Compound, Case, Theory, Remark, Result
clean TiN(100) surface, "surface Ti atom (bonded to 5 N, and to O of the adsorbate; 0.1 Å below the adsorbate-free surface's top heavy atom; one of 2 alike) beside the adsorbed product of the step Ru(dmbd)(CO)3 → Ru(dmbd)(CO)2* + CO* (dmbd = 2,3-dimethylbutadiene), surface coverage 0.86 nm⁻²", r2SCAN ΔSCF on r2SCAN+rVV10 geometries, "its lab check passed, but had no case like this; its calibration, in a metal, may not carry over; the product may have lower forms", BE(Ti 2p3/2) relative to the Fermi edge with single-line experimental calibration 454.93 eV
"MIM structure with a monoclinic HfO2(010) dielectric, TiN(001) electrodes and 3.7 × 10¹⁴ cm⁻² of excess O", Ti atom (bonded to 4 N at 1.94 to 2.15 Å and 1 O at 1.95 Å; 2.2 Å from the defect's centre; in the electrode's outer plane) at an N vacancy (in the electrode's outer plane) in a stack, LAK ΔSCF on r2SCAN geometries, atoms' shifts narrowly missed their lab check; one small model of the interface, "Ti 2p3/2 XPS peak position in binding energy (EF = 0, calibrated to one measured peak) 455.34 eV; Ti 2p XPS chemical shift from the mean line of the electrode interior in the defect-free stack 0.51 eV"